Simulation summary

crystal & symmetry & system & method & remark & result \\
\hline
amorphous InGaZnO4 & - & reaction In-O + NH3 → In-NH2 + H-O of one molecule with one In-O bond, at one 2.27 Å bond picked for a low product, with the attacked In bonded to 5 O, and the leaving O to 1 Ga, 2 Zn and 1 In at angles of 90°, 95° and 118° to the bond & r2SCAN+rVV10 & a learned potential made the glass; other bonds change too; the attacked bond doesn't fully break; includes a lasting rearrangement of the glass & zero-point correction to the transition-state energy (relative to the free gas and the empty glass) 0.01 eV; zero-point correction to the reaction energy (from the free gas and the empty glass) 0.10 eV \\
CoSi2 & Fm-3m & B migration by the interstitial mechanism, at rest B takes a site of Co and pushes that atom out & r2SCAN+rVV10 on rescaled r2SCAN geometries & not checked against measurements; the lowest interstitial has a host atom off its site, which may take a high barrier to reach; in the undisturbed crystal it would dissolve less, bind to vacancies much more strongly and perhaps move faster; reaching this path from the most stable site may cost more & migration barrier for diffusion in three dimensions (without zero-point energy) 2.56 eV; migration barrier for diffusion in three dimensions (with zero-point energy from r2SCAN) 2.56 eV \\
MgZnSe$_2$ & P-4m2, No. 115 & Cd replacing Zn (CdZn), ordered alloy & r2SCAN+rVV10 with HSE06 band edges & - & only stable charge 0.00 e \\
N vacancy with added H near the interface of SiO$_2$ on the polar faces of GaN & - & in the GaN, 3.9 Å away from interface 1 with SiO$_2$, gallium face (0001) & DFT-HSE06 & one site in one model; the passivant doesn't stay bonded at the defect; this method missed its lab check & transition level above valence band of GaN (+2/0) 2.13 eV \\